- rhodium aluminide (Pm-3m, No. 221), Mo diffusing by the vacancy mechanism, on Al's site, paired with a vacancy of Al: PBEsol on r2SCAN geometries (remark: not checked against measurements; activation energies built on it missed their lab check) migration barrier (in all three dimensions) 3.08 eV, top of the highest hop in which the guest moves (above the lowest guest-vacancy pair) 3.08 eV
- niobium carbide (Fm-3m, No. 225), Bi diffusing by the vacancy mechanism, on Nb's site, paired with a vacancy of Nb: r²SCAN (remark: not checked against measurements; an upper bound; activation energies built on it missed their lab check) migration barrier (in all three dimensions) 3.52 eV
- titanium monosilicide (Pnma, No. 62), Nb diffusing by the vacancy mechanism, on Ti's site, paired with a vacancy of Ti, axes b < c < a: PBEsol on r2SCAN geometries (remark: not checked against measurements; activation energies built on it missed their lab check) migration barrier (along [010]) 3.88 eV, upper bound on the migration barrier (in all three dimensions) 4.38 eV, top of the highest hop in which the guest moves (above the lowest guest-vacancy pair) 3.88 eV
- silver (Fm-3m, No. 225), Ir diffusing by the vacancy mechanism, on Ag's site, paired with a vacancy of Ag: PBEsol on r2SCAN geometries (remark: not checked against measurements) migration barrier (in all three dimensions) 1.53 eV, top of the highest hop in which the guest moves (above the lowest guest-vacancy pair) 1.53 eV, solute-vacancy binding energy (positive if they attract) 0.03 eV